When TS2 for Ga–O cleavage in Ga(OH)F(H₂O)-OGa(OH)₂(H₂O) (Ga₂O₃ cluster model) by HF + H₃O⁺ in water (3 further explicit waters, etchant at 1 mol/L, its parts already together, a path on which the metal first binds the new group; at this point: H transfer) is calculated with B3LYP-D4/C-PCM, the Ga–O distance to the leaving group is 2.105 Å and the absolute value of the imaginary frequency is 531 cm-1.